Crystal & Space group & System & Method & Remark & Result \\
\hline
rhombohedral AlGaN$_{2}$ & R$\bar{3}$m & uniaxial strain ∥ [11$\bar{2}$0]: +2.4% & r2SCAN & - & lattice parameter c 14.30 Å; density 5.780 g/cc; mean NN distance 2.028 Å; shortest N–X distance (X in the first shell) 2.014 Å; longest N bond length in the first coordination shell 2.126 Å; average Poisson strain -0.423 % \\
orthorhombic RhPt$_{3}$Mo$_{4}$ & Cmm2 & - & r2SCAN+rVV10 & doubtful: it includes the strain energy of another functional's geometry & E$_{form}$ -0.34 eV/atom \\
orthorhombic RhLiF$_{4}$ & Cmmm & - & rVV10 & doubtful & orientationally averaged effective hole mass (harmonic average) 4.276 m₀ \\
tetragonal NiNbSi & I4/mmm & - & MS2 & - & computed energy band gap 0.00 eV \\
pseudocubic Si3P4 & P-43m & +1.5% biaxial strain in the (110) plane, other dimensions held & r2SCAN & - & computed energy band gap 0.62 eV \\
rhombohedral ReCaF$_{6}$ & R$\bar{3}$ & biaxially strained by -1% in the (11$\bar{2}$0) plane & HSEsol & without LO-TO splitting & highest-frequency Γ mode without LO–TO splitting 681 cm^-1 \\
orthorhombic Pb$_{3}$SnSSe$_{2}$Te & Pmm2 & - & HSE06 & doubtful: the gap is so narrow that the bands may be inverted & CBM effective mass 0.14 m₀ \\
cubic GaCuPdIr & F$\bar{4}$3m & biaxially strained by -2% in the (001) plane & HSE06 & - & N(E) within ~0.2 eV of E$_{F}$ 0.229 states/eV per atom; Fermi velocity averaged over the Fermi surface 8.347 10⁵ m/s; strain energy 7.060 meV atom⁻¹; mean in-plane normal stress in the tension-positive convention -4.004 GPa \\
tetragonal ZnCd$_{2}$SeTe$_{2}$ & I$\bar{4}$m2 & - & PBEsol+D3 & - & incompressibility 52 GPa \\
tetragonal ZnPtSi$_{4}$N$_{4}$ & P4$_{2}$/mcm & - & r2SCAN & - & lowest Γ-point phonon frequency excluding acoustic modes (imaginary reported as negative) -30.67 cm^-1; orientationally averaged electronic relative permittivity ε$_{r}$,∞ 4.380; long-wavelength refractive index n$_{∞}$ averaged over polarisation directions 2.093 \\
monoclinic InK$_{4}$I$_{3}$Br$_{2}$ & C2/m & [010] axis strained by +3%, remaining dimensions unchanged & PBEsol & without LO-TO splitting & highest-frequency Γ mode without LO–TO splitting 124 cm^-1 \\
trigonal Al$_{3}$Ga$_{2}$InAs$_{6}$ & P3m1 & biaxially strained by +4.5% in the (0001) plane & r2SCAN & - & strain energy 44.65 meV atom⁻¹; mean in-plane normal stress in the tension-positive convention 6.183 GPa \\